r2SCAN gives the Cd₅S₃Se₂(100) surface (Immm) (3.9 Å slab) an average nearest-neighbor distance ⟨dNN⟩ of 2.513 angstrom, a geometric slab thickness excluding atomic radii of 5.789 angstrom and a minimum distance between any two atoms of 2.478 angstrom.

r2SCAN predicts that the (010) surface of WMo (Amm2) (6.7 Å film) has an average nearest-neighbor distance ⟨dNN⟩ of 2.663 angstrom, a geometric slab thickness excluding atomic radii of 4.358 angstrom and a minimum distance between any two atoms of 2.646 angstrom.